First-principles data

r2SCAN+rVV10 gives cesium iodide (CsI2) (C2/m, monoclinic) a hole mass (along [10−1]) of 0.13 m_e.
DFT-r2SCAN gives barium lanthanum neptunium oxide (BaLaNpO6) (P-31c, trigonal) a hole mass (in the ab plane) of 3.6 m_e and a hole mass (along c) of 2.1 m_e.
r2SCAN+rVV10 predicts that bismuth gallium vanadium sulfide (BiGaV2S6) (P2_1/m, monoclinic) has a hole mass (along a) of 0.90 m_e and a hole mass (along b) of 2.2 m_e.
r2SCAN+U+rVV10 predicts that MgV2Cl6 (C2/m) has a hole mass (along b) of 7.3 m_e and a hole mass (at 3° from a) of 14 m_e.
r2SCAN+rVV10 predicts that lithium thallium copper selenide (LiTl2CuSe2) (Ibam, orthorhombic) has a hole mass (along c) of 0.28 m_e, a hole mass (along a) of 1.3 m_e and a hole mass (along b) of 1.8 m_e.
r2SCAN+rVV10 gives potassium thallium tantalum telluride (K2TlTaTe4) (I-4, tetragonal) a hole mass (in the ab plane) of 3.3 m_e and a hole mass (along c) of 3.4 m_e.
r2SCAN+rVV10 predicts that rubidium rhodium sulfide (Rb2RhS2) (Immm, orthorhombic) has a hole mass (along a) of 0.83 m_e, a hole mass (along c) of 24 m_e and a hole mass (along b) of 27 m_e.
DFT-r2SCAN gives Cu2CdGeSeS3 (Cm, monoclinic) a hole mass (along b) of 0.77 m_e, a hole mass (at 18° from the normal to the bc plane) of 0.80 m_e and a hole mass (at 18° from c) of 1.3 m_e.
r2SCAN+rVV10 predicts that Rb3Nd2DySe6 (C2/m) has a hole mass (along a) of 0.55 m_e, a hole mass (along b) of 0.55 m_e and a hole mass (normal to the ab plane) of 3.2 m_e.
r2SCAN+rVV10 gives SnGeI4 (P2/m, monoclinic) a hole mass (at 20° from c) of 0.78 m_e, a hole mass (along b) of 1.3 m_e and a hole mass (at 20° from the normal to the bc plane) of 3.0 m_e.
r2SCAN+U+rVV10 gives caesium chromium tribromide (CsCrBr3) (C2/c, monoclinic) a hole mass (along b) of 4.1 m_e, a hole mass (along a) of 4.5 m_e and a hole mass (normal to the ab plane) of 44 m_e.
r2SCAN+U+rVV10 predicts that thallium iron iodide (TlFeI3) (Pnma, orthorhombic) has a hole mass (along b) of 0.62 m_e, a hole mass (along a) of 0.89 m_e and a hole mass (along c) of 2.2 m_e.
DFT-r2SCAN predicts that KNO2 (Cm) has a hole mass (at 17° from [101]) of 1.8 m_e, a hole mass (at 14° from [10−1]) of 8.5 m_e and a hole mass (along b) of 19 m_e.
r2SCAN+rVV10 gives Al2GeBr8 (C2/m, monoclinic) a hole mass (at 12° from the normal to the bc plane) of 2.1 m_e, a hole mass (along b) of 4.9 m_e and a hole mass (at 12° from c) of 8.2 m_e.
DFT-r2SCAN predicts that Ga2P3O9F3 (P6_3/m, hexagonal) has a hole mass (in the ab plane) of 46 m_e and a hole mass (along c) of 13 m_e.
DFT-r2SCAN predicts that magnesium manganese gallium nitride (Mg2MnGaN4) (Pmn2_1, orthorhombic) has a hole mass (along a) of 0.87 m_e, a hole mass (along c) of 1.5 m_e and a hole mass (along b) of 7.7 m_e.
r2SCAN+rVV10 gives C7H17Br2MnNO4 (P2_1, monoclinic) a hole mass (along [101]) of 49 m_e.
r2SCAN+rVV10 gives C7H4Ag2O6S (P-1, triclinic) a hole mass (at 16° from [11−1]) of 2.6 m_e, a hole mass (at 10° from [101]) of 5.4 m_e and a hole mass (at 16° from [1−10]) of 13 m_e.
DFT-r2SCAN predicts that SmGdO2Cl2 (P4mm, tetragonal) has a hole mass (in the ab plane) of 1.6 m_e and a hole mass (along c) of 5.7 m_e.
DFT-r2SCAN predicts that lithium cobalt hydride (Li3CoH6) (C2/m, monoclinic) has a hole mass (at 11° from the normal to the ab plane) of 21 m_e, a hole mass (along b) of 32 m_e and a hole mass (at 11° from a) of 32 m_e.
r2SCAN+rVV10 predicts that C15H12O5 (P-1, triclinic) has a hole mass (at 16° from [110]) of 5.7 m_e, a hole mass (at 11° from [1−10]) of 16 m_e and a hole mass (at 3° from the normal to the ab plane) of 42 m_e.
DFT-r2SCAN gives LiNbSeS (P-3m1, trigonal) a hole mass (in the ab plane) of 0.57 m_e and a hole mass (along c) of 0.77 m_e.
r2SCAN+rVV10 predicts that SbAtBr2 (C2/m, monoclinic) has a hole mass (at 11° from [101]) of 0.57 m_e, a hole mass (along b) of 0.66 m_e and a hole mass (at 10° from [10−1]) of 2.1 m_e.
DFT-r2SCAN predicts that Th3MoN6 (Cmc21) has a hole mass (along c) of 0.90 m_e, a hole mass (along b) of 3.4 m_e and a hole mass (along a) of 14 m_e.